## Y₂Te₃ in Fddd
PET-OMAD-S (machine-learned potential) results
formation energy: -1.43 eV/atom